Calculated properties

* (010) monoclinic zinc molybdate surface (space group P2_1/c, monoclinic), 10.2 Å film: r2SCAN meta-GGA γ_surf 0.28 J m-2
* Ga3P2As (space group C2/m), (001) surface, 10.0 Å film: MACE-MPA-0 (machine-learned potential) γ_surf 0.64 J m-2
* (100) monoclinic TiZr2N2 surface (space group C2/m, monoclinic), 9.2 Å film: r2SCAN+D3(BJ) γ_surf 3.19 J m-2
* (0001) hexagonal Ni3PtCo3 surface (space group P6_3/m, hexagonal), 4.1 Å film: DFT (PBEsol) γ_surf 2.22 J m-2
* (100) tetragonal CuPt2Y surface (space group I4/mmm, tetragonal), 6.1 Å film: DFT (PBEsol) γ_surf 1.71 J m-2
* (100) tetragonal AuZr2Ge2 surface (space group P4/mbm, tetragonal), 10.2 Å film: PET-OMat-S (machine-learned potential) γ_surf 1.39 J m-2
* (11-20) rhombohedral CoBaF6 surface (space group R-3m, rhombohedral), 7.3 Å film: HSE06 hybrid DFT γ_surf 0.16 J m-2
* (110) cubic ZnNiCoZr surface (space group F-43m, cubic), 6.3 Å film: r2SCAN+rVV10 γ_surf 2.13 J m-2
* (100) monoclinic Bi2In3Ca surface (space group C2/c, monoclinic), 10.6 Å film: HSE06 hybrid DFT (remark: doubtful: it includes the strain energy of another functional's geometry) γ_surf 0.47 J m-2
* (11-20) rhombohedral PtIrTe6 surface (space group R-3, rhombohedral), 13.1 Å film: HSE06 hybrid DFT (remark: doubtful: it includes the strain energy of another functional's geometry) γ_surf 0.48 J m-2
* (110) tetragonal CoRh8 surface (space group I4/mmm, tetragonal), 11.3 Å film: r2SCAN meta-GGA (remark: not the ground state) γ_surf 2.45 J m-2
* (11-20) trigonal VNb3N4 surface (space group P3m1, trigonal), 4.7 Å film: HSE06 hybrid DFT (remark: doubtful: it includes the strain energy of another functional's geometry) γ_surf 1.22 J m-2
* (101) tetragonal Bi4Ti surface (space group P4/mcc, tetragonal), 8.9 Å film: r2SCAN meta-GGA (remark: doubtful: it includes the strain energy of another functional's geometry) γ_surf 0.47 J m-2
* (10-11) rhombohedral Al6AuLa2Ge4 surface (space group R-3m, rhombohedral), 7.3 Å film: PET-OMAD-S (machine-learned potential) γ_surf 0.99 J m-2
* (10-10) rhombohedral ThSrCl6 surface (space group R-3, rhombohedral), 5.9 Å film: DFT (PBEsol) γ_surf 0.06 J m-2
* (10-10) rhombohedral BeCs4P2 surface (space group R-3m, rhombohedral), 5.2 Å film: r2SCAN+SOC (remark: doubtful: it includes the strain energy of another functional's geometry) γ_surf 0.24 J m-2
* HfZrCoNi (space group Amm2), (110) surface, 3.8 Å film: vdW-DF2 (remark: doubtful: it includes the strain energy of another functional's geometry) γ_surf 1.69 J m-2
* YAg2In (space group Fm-3m), (110) surface, 4.9 Å film: r2SCAN meta-GGA γ_surf 1.04 J m-2
* (110) monoclinic AuK5Cl4 surface (space group C2/m, monoclinic), 12.6 Å film: PET-OMat-S+D3(BJ) (machine-learned potential) γ_surf 0.43 J m-2
* (100) tetragonal Cu3TiHf surface (space group P4/nmm, tetragonal), 6.3 Å film: MACE-MPA-0 (machine-learned potential) γ_surf 1.85 J m-2
* (110) cubic tungsten dioxide surface (space group Fm-3m, cubic), 13.8 Å film: PET-OMAD-S (machine-learned potential) γ_surf 1.73 J m-2
* (110) tetragonal Al3Au4 surface (space group I4/mmm, tetragonal), 9.8 Å film: EAM (force field) γ_surf 0.90 J m-2
* (010) monoclinic Ag2ThBa2Se5 surface (space group C2/m, monoclinic), 4.3 Å film: r2SCAN meta-GGA γ_surf 0.54 J m-2
* (100) tetragonal Rh2BaGeP surface (space group I4mm, tetragonal), 6.0 Å film: r2SCAN meta-GGA γ_surf 1.29 J m-2
* (100) tetragonal SnCuAg2Se4 surface (space group I-42m, tetragonal), 5.7 Å film: BEEF-vdW (remark: doubtful: it includes the strain energy of another functional's geometry) γ_surf 0.43 J m-2
* Pt2Cu (space group Pnma), (001) surface, 16.2 Å film: N12 (remark: doubtful: it includes the strain energy of another functional's geometry) γ_surf 1.77 J m-2
* GaAl2P3 (space group Cmc21), (110) surface, 7.6 Å film: HISS+SOC (remark: doubtful: it includes the strain energy of another functional's geometry) γ_surf 0.94 J m-2
* (101) tetragonal Mo4BSi surface (space group P4/mcc, tetragonal), 3.7 Å film: DFT (PBEsol) γ_surf 2.78 J m-2
* (001) monoclinic ZnCsBr3 surface (space group C2/m, monoclinic), 11.6 Å film: PET-MAD-S 1.6 (machine-learned potential) γ_surf 0.08 J m-2
* (110) tetragonal NiIrO4 surface (space group I4_1md, tetragonal), 6.6 Å film: r2SCAN meta-GGA (remark: doubtful) γ_surf 1.82 J m-2
* (001) monoclinic indium niobate surface (space group C2/m, monoclinic), 13.3 Å film: MACE-MPA-0 (machine-learned potential) γ_surf 0.77 J m-2
* (11-20) rhombohedral PtY2Te surface (space group R3m, rhombohedral), 6.2 Å film: r2SCAN meta-GGA γ_surf 1.06 J m-2